Sr3As2 (P-3m1), at 300 K by r2SCAN+rVV10 -> lattice thermal conductivity κL in the a direction 1.4 W/(m K), κL along b 1.4 W/(m K), lattice thermal conductivity κl in the c direction 1.5 W/(m K)